{"formula": "monoclinic CeTeO5", "sg": "C2/c, No. 15", "xc": "DFT (r2SCAN)", "average Bader volume of Ce [Å3]": 15.5, "average Bader volume of Te [Å3]": 8.5, "average Bader volume of O [Å3]": 15.0}
{"formula": "monoclinic V5Pb2O12", "sg": "P2/c, No. 13", "xc": "r²SCAN+U", "average Bader volume of Pb [Å3]": 20.5, "average Bader volume of V [Å3]": 8.0, "average Bader volume of O [Å3]": 14.3}
{"formula": "tetragonal Zn4Tm8Ba5O21", "sg": "I4/m, No. 87", "xc": "DFT (r2SCAN)", "average Bader volume of Ba [Å3]": 22.6, "average Bader volume of Tm [Å3]": 11.9, "average Bader volume of Zn [Å3]": 9.3, "average Bader volume of O [Å3]": 13.1}
{"formula": "orthorhombic AgRhBa2", "sg": "Amm2, No. 38", "xc": "DFT (r2SCAN)", "average Bader volume of Ba [Å3]": 30.7, "average Bader volume of Rh [Å3]": 34.1, "average Bader volume of Ag [Å3]": 31.2}
{"formula": "orthorhombic Al3Ir2Ca", "sg": "Cmcm, No. 63", "xc": "DFT (r2SCAN)", "average Bader volume of Ca [Å3]": 14.6, "average Bader volume of Ir [Å3]": 33.5, "average Bader volume of Al [Å3]": 9.0}
{"formula": "Cs7Nb(SO4)6", "sg": "R-3", "xc": "DFT (r2SCAN)", "average Bader volume of Cs [Å3]": 36.8, "average Bader volume of Nb [Å3]": 9.0, "average Bader volume of S [Å3]": 3.7, "average Bader volume of O [Å3]": 17.8}
{"formula": "hexagonal Sn3PtNi2La3", "sg": "P-62m, No. 189", "xc": "DFT (r2SCAN)", "average Bader volume of La [Å3]": 22.3, "average Bader volume of Ni [Å3]": 20.1, "average Bader volume of Pt [Å3]": 24.2, "average Bader volume of Sn [Å3]": 24.6}
{"formula": "monoclinic KCs2PBr6", "sg": "P2_1/c, No. 14", "xc": "r²SCAN+rVV10", "average Bader volume of Cs [Å3]": 41.0, "average Bader volume of K [Å3]": 19.7, "average Bader volume of P [Å3]": 14.0, "average Bader volume of Br [Å3]": 39.9}
{"formula": "rhombohedral PuIn2NaBr6", "sg": "R3, No. 146", "xc": "r²SCAN+U", "average Bader volume of Na [Å3]": 9.8, "average Bader volume of In [Å3]": 35.3, "average Bader volume of Pu [Å3]": 21.5, "average Bader volume of Br [Å3]": 42.3}
{"formula": "monoclinic ordered Zr0.5Ti0.5Br2", "sg": "Cm, No. 8", "xc": "r²SCAN+U+rVV10", "average Bader volume of Zr [Å3]": 15.5, "average Bader volume of Ti [Å3]": 12.8, "average Bader volume of Br [Å3]": 31.2}
{"formula": "monoclinic GaKP2O7", "sg": "P2_1/c, No. 14", "xc": "DFT (r2SCAN)", "average Bader volume of K [Å3]": 19.6, "average Bader volume of Ga [Å3]": 6.7, "average Bader volume of P [Å3]": 2.8, "average Bader volume of O [Å3]": 15.3}
{"formula": "Yb4As3", "sg": "I-43d", "xc": "r²SCAN+rVV10", "average Bader volume of Yb [Å3]": 16.8, "average Bader volume of As [Å3]": 32.5}
{"formula": "C11H8Cl4N3ORe", "sg": "P-1", "xc": "r²SCAN+rVV10", "average Bader volume of Re [Å3]": 11.8, "average Bader volume of C [Å3]": 10.0, "average Bader volume of O [Å3]": 17.6, "average Bader volume of N [Å3]": 11.7, "average Bader volume of H [Å3]": 6.1, "average Bader volume of Cl [Å3]": 30.0}
{"formula": "tetragonal In2Ir4SrGe4", "sg": "I-42m, No. 121", "xc": "DFT (r2SCAN)", "average Bader volume of Sr [Å3]": 18.1, "average Bader volume of Ir [Å3]": 21.9, "average Bader volume of In [Å3]": 19.3, "average Bader volume of Ge [Å3]": 16.8}
{"formula": "orthorhombic TiNF (titanium nitride fluoride)", "sg": "Pmmn, No. 59", "xc": "r²SCAN+rVV10", "average Bader volume of Ti [Å3]": 7.3, "average Bader volume of N [Å3]": 12.9, "average Bader volume of F [Å3]": 13.8}
{"formula": "trigonal UK3Si2O8", "sg": "P-3m1, No. 164", "xc": "r²SCAN+U", "average Bader volume of K [Å3]": 20.4, "average Bader volume of U [Å3]": 15.3, "average Bader volume of Si [Å3]": 2.8, "average Bader volume of O [Å3]": 17.6}
{"formula": "GdVOSe2", "sg": "C2/m", "xc": "DFT (r2SCAN)", "average Bader volume of Gd [Å3]": 15.7, "average Bader volume of V [Å3]": 10.1, "average Bader volume of O [Å3]": 12.4, "average Bader volume of Se [Å3]": 26.4}
{"formula": "tetragonal FeW4V5", "sg": "P4/mmm, No. 123", "xc": "DFT (r2SCAN)", "average Bader volume of V [Å3]": 10.3, "average Bader volume of W [Å3]": 18.6, "average Bader volume of Fe [Å3]": 15.0}
{"formula": "La3NiInS7", "sg": "P63", "xc": "DFT (r2SCAN)", "average Bader volume of La [Å3]": 20.9, "average Bader volume of Ni [Å3]": 11.0, "average Bader volume of In [Å3]": 17.4, "average Bader volume of S [Å3]": 27.4}
{"formula": "orthorhombic AuEu2Ge3", "sg": "Fmmm, No. 69", "xc": "DFT (r2SCAN)", "average Bader volume of Eu [Å3]": 20.7, "average Bader volume of Au [Å3]": 27.8, "average Bader volume of Ge [Å3]": 24.0}
{"formula": "orthorhombic Sn2Ca", "sg": "Cmmm, No. 65", "xc": "DFT (r2SCAN)", "average Bader volume of Ca [Å3]": 14.8, "average Bader volume of Sn [Å3]": 33.2}
{"formula": "tetragonal ordered LaPd2As1.5P0.5", "sg": "P-4m2, No. 115", "xc": "DFT (r2SCAN)", "average Bader volume of La [Å3]": 21.4, "average Bader volume of Pd [Å3]": 18.4, "average Bader volume of As [Å3]": 19.5, "average Bader volume of P [Å3]": 17.9}
{"formula": "Sr6In3Al", "sg": "P21/m", "xc": "DFT (r2SCAN)", "average Bader volume of Sr [Å3]": 24.2, "average Bader volume of In [Å3]": 52.1, "average Bader volume of Al [Å3]": 55.2}
{"formula": "orthorhombic InAu4Ca", "sg": "Cmmm, No. 65", "xc": "DFT (r2SCAN)", "average Bader volume of Ca [Å3]": 11.9, "average Bader volume of Au [Å3]": 22.6, "average Bader volume of In [Å3]": 17.1}